| Formula | Space group | Functional | Result |
|---|---|---|---|
| La3FeC4 | C2/m | r2SCAN | elastic tensor component C44 53.3 GPa; elastic tensor component C55 42.3 GPa; elastic tensor component C66 17.4 GPa; elastic tensor component C15 -34.9 GPa; elastic tensor component C25 11.9 GPa; elastic tensor component C35 15.8 GPa |
| EuPtIn4 | Cmcm | r2SCAN | elastic tensor component C44 27.1 GPa; elastic tensor component C55 48.6 GPa; elastic tensor component C66 29.7 GPa |